First-principles data

cubic ScS (100)/monoclinic Al2O3 (100) | r²SCAN+rVV10 (remark: this method failed a lab check: work of separation) | work of separation: 0.38 J/m²
Al0.75Ga0.25As/In0.0625Ga0.9375As on GaAs(110) | HSE06 + spin-orbit coupling | electron barrier from the first layer into the second: -0.284 eV | hole barrier from the first layer into the second: -0.467 eV | theoretical first layer's gap: 1.954 eV | theoretical second layer's gap: 1.203 eV